| crystal | case | functional | remark | reactive adsorption energy from the gas (negative if exothermic) [eV] |
|---|---|---|---|---|
| CF2 adsorbed on GaN(10-10), with one OH on each top Ga and one H on each top N | coverage 1.01 per nm², reacted: CHOF2 (with OH from the surface, on Ga) | r2SCAN+rVV10 | not checked against measurements; other products may be lower | -2.27 |
| trisilylamine adsorbed on bare bixbyite Y2O3(111) | coverage 0.52 per nm², reacted: split into Si2NH6 (on Y) and SiH3 (on O), 1 Si-N bond opened | ωB97M-V//r2SCAN+rVV10 | not checked against measurements; other products may be lower | -2.87 |
| ZrCl₄/a-Al₂O₃, clean amorphous surface | coverage 0.90 per nm², reacted: split into ZrCl3 (on Al and O) and Cl (on Al), 1 Zr-Cl bond opened | RPBE-D3//r2SCAN+rVV10 | not checked against measurements; one small patch, and a learned potential made the glass; other products may be lower | -2.66 |
| ClF₃ adsorbate on Si(110) with a complete Si–H termination layer | coverage 0.80 per nm², reacted: split into Cl (on Si) and 3 × F (on Si), 3 Cl-F bonds opened | r2SCAN+rVV10 | not checked against measurements; other products may be lower | -10.94 |
| WCl5 adsorbed on bare monoclinic HfO2(001) | coverage 0.95 per nm², reacted: split into WCl4 (on Hf and O) and Cl (on Hf), 1 W-Cl bond opened | r2SCAN+rVV10 | not checked against measurements; the surface is metastable, as it has a lower form; other products may be lower | -4.82 |
| Zr(NEtMe)4 adsorbed on β-Si3N4(0001) with 6.0 OH and 6.0 NH per nm² | coverage 0.67 per nm², reacted: ZrC12H33N4 (with H from the surface, on O) | ωB97M-V//r2SCAN+rVV10 | not checked against measurements; the surface is metastable, as it has a lower form; other products may be lower | -2.13 |